{"formula": "RbAu3Si", "sg": "R3", "case": "neutral vacancy on the gold sublattice, 35-atom cell", "xc": "r²SCAN", "theoretical electronic gap between occupied and empty levels [eV]": 0.000}
{"formula": "Sn2GeSi4C3", "sg": "Cm", "xc": "HSE12", "theoretical E_gap [eV]": 0.0}
{"formula": "SrZrPI", "sg": "R3m", "case": "(11-20) face, 4.0 Å film", "xc": "GGA-PBEsol", "surface energy γ [J/m²]": 0.7}
{"formula": "Y2IrNi3Ga4", "sg": "P-4m2", "case": "neutral Ga vacancy (site 3 of 3), 30-atom cell, from the pure elements", "xc": "MACE-MPA-0 (machine-learned potential)", "defect formation enthalpy ΔHf [eV]": 1.8}
{"formula": "LaPtGe3", "sg": "I4mm", "case": "(100) face, 4.5 Å film", "xc": "HSE06", "vacuum work function [eV]": 4.3}
{"formula": "MoCrAs3P", "sg": "Cm", "xc": "PET-OMat-S (machine-learned potential)", "G_Hill [GPa]": 84.69, "Young's modulus E in the Hill approximation [GPa]": 207.2, "maximum zone-centre vibrational frequency of the computational cell [cm^-1]": 365.1, "mixing energy relative to MoCrAs4 and MoCrP4 in the Cm structure [meV atom⁻¹]": -4.692, "polycrystalline Poisson's ratio ν (Hill average)": 0.223, "isotropic aggregate VP [km s⁻¹]": 5.754}
{"formula": "ScSbO4", "sg": "P2_1/c", "xc": "HSE06", "absorption edge at α = 10 μm⁻¹ [eV]": 5.484, "optical reflectivity at a wavelength of 589 nm [%]": 10.54, "optical constant n at 589 nm": 1.961, "k at 589 nm": 0.000, "optical constant n at 193 nm": 2.462, "k at 193 nm": 0.452}
{"formula": "Nb2Cu3Al", "sg": "P6_3/mmc", "case": "zirconium at the niobium position, 1 in 12", "xc": "HSE06", "D(E) averaged from about 0.4 eV below to about 0.4 eV above EF [states/eV per atom]": 0.515, "spin polarization around the Fermi energy [%]": -33.85, "net magnetic moment of the simulation cell (spin only) [μB]": 11.04, "largest atomic spin magnetic moment [μB]": 1.333}
{"formula": "SiGe", "sg": "P2_1/m", "measured": "Si0.5Ge0.5 (alloy, amorphous): optical gap = 1.45 eV (film, hydrogenated a-Si,Ge:H, about 50 at.% Ge, glow discharge, Tauc plot)", "xc": "HSE06", "theoretical largest energy gap near the Fermi level [eV]": 1.052, "theoretical electronic gap between occupied and empty levels [eV]": 1.052}
{"formula": "Mg2Au3Bi", "sg": "P4/mmm", "case": "(110) surface, 7.1 Å film", "xc": "HSE06", "remark": "doubtful", "vacuum work function [eV]": 4.1}
{"formula": "In2GaAs2Sb", "sg": "P-3m1", "xc": "r2SCAN+rVV10", "D(E) averaged from about 0.4 eV below to about 0.4 eV above EF [states/eV per atom]": 0.440}
{"formula": "Sr2CoCuP2", "sg": "P-6m2", "xc": "r²SCAN", "cell volume per atom [Å3/atom]": 20}